Simulation summary

indium zinc oxide (amorphous, 1 In per 5 Zn), Zn atom (bonded to 4 O; 2.37 Å from the defect) at interstitial H (charge +1; as a hydroxyl; nearest metals Zn at 2.4 Å, Zn at 2.4 Å, Zn at 2.5 Å, Zn at 2.6 Å and Zn at 2.7 Å) / r2SCAN (remark: not checked against measurements; a learned potential made the glass; includes a lasting rearrangement of the glass; without the cell's charged background, about 0.2 eV higher per unit of positive charge; with the core hole its sign may differ) / initial-state Zn 1s core-level binding energy shift relative to the Zn average in the defect-free film: 0.38 eV / initial-state ΔBE(Zn 1s) vs. the same atom without the defect: 0.19 eV